Computed values

ωB97M-V/SMD//B3LYP-D4 with no outer waters gives [Fe(C6H19N4)(OH)(H2O)2]³⁺ in aqueous solution (distorted octahedral, sextet, ligand bound by 3 amine N, protonated at amine N; ligand, in any protonation state: triethylenetetramine) a lowest Wiberg bond order from Fe to the ligand's amine N of 0.24, a highest Wiberg bond order from Fe to the ligand's amine N of 0.28, a Wiberg bond order from Fe to hydroxide of 0.55, a lowest Wiberg bond order from Fe to water of 0.20 and a highest Wiberg bond order from Fe to water of 0.21.